Calculated properties

Within r²SCAN+rVV10 on rescaled PBEsol geometries, the [001] step on the (110) surface of NiAl in Pm-3m (stepped (210) surface, 6.1 Å terraces separated by unreconstructed monolayer-high steps, edge termination favored by PBEsol at the middle of the chemical potential range, least coordinated site Al with 8 neighbors, 0.5 Al atoms per period above the bulk-plus-terrace count) (remark: such dipoles came out smaller than the few measured ones) is found to have a step-induced dipole moment μ per edge repeat (μ > 0 lowers the work function) of 0.229 D.
The [001] step on the (110) surface of RuAl in Pm-3m (stepped (430) surface, 14.7 Å terraces separated by unreconstructed monolayer-high steps, edge termination favored by PBEsol at the middle of the chemical potential range, least coordinated site Al with 8 neighbors, 0.5 Al atoms per period above the bulk-plus-terrace count) was studied in r²SCAN+rVV10 on rescaled PBEsol geometries (remark: such dipoles came out smaller than the few measured ones), where its step-induced dipole moment μ per edge repeat (μ > 0 lowers the work function) equals 0.196 D.
The [1-10] step on the (110) surface of W in Im-3m (no reconstruction, monolayer-high, from the (5 5 -2) vicinal surface with 7.9 Å wide terraces) was studied in PBEsol (remark: such dipoles came out smaller than the few measured ones), where its step-induced dipole moment μ per edge repeat (μ > 0 lowers the work function) equals 0.444 D.
The [1-10] step on the (110) surface of MoSi₂ (C11b structure, unreconstructed, one layer high, from the vicinal (1 1 -1) surface with terraces 7.8 Å wide, second lowest-energy edge termination in PBEsol at midway chemical potentials, whose least coordinated atom is Si with 5 neighbours, stoichiometric) was studied in PBEsol (remark: such dipoles came out smaller than the few measured ones), where its step-induced dipole moment μ per edge repeat (μ > 0 lowers the work function) equals -0.259 D.